With r²SCAN, we obtain for ScNb₃C₃ in P4₂/mnm, No. 136 a magnetic moment of 0.0 μB per atom.
With r²SCAN, we obtain for FeAlGe₂ in Cmce, No. 64 a largest atomic moment of 1.90 μB, a magnetisation of 0.00 T, a size of the spin polarisation at Fermi level of 0.00 % and a lead of parallel spins over the best other order of -34 meV per magnetic atom.
Calculations on Sr₂N₂S in P4₂/mmc, No. 131 with r²SCAN yield a formation energy of -1.4 eV per atom.
With r²SCAN, we obtain for CoPd₂TlH in Pmmm, No. 47 a formation energy of 0.0 eV per atom.